Simulation summary

- oxygen vacancy (V_O) in amorphous indium hafnium oxide with In:Hf = 5:1, site-averaged, N = 6, O-site neighbors: 4 In: hybrid DFT (HSE06) (remark: a learned potential made the glass; not checked against measurements; the RPA puts such levels lower in energy; leaves out sites that trap nothing; some of its traps are shallow in r2SCAN, and may ionise in a larger cell) (0/2+) level's depth below the conduction band minimum -0.44 eV, (+2/0) charge transition level below the conduction band minimum, after any downhill hop in each charge state -0.55 eV, thermodynamic +2/0 transition level measured down from the CBM, both charges on a single site 0.20 eV